formula	symmetry	functional	effective electron mass in the c direction [m_0]	electron effective mass along a [m_0]	electron effective mass along the b axis [m_0]
CsCuO2	Cmcm, no. 63	DFT-r2SCAN	0.82	9.1	46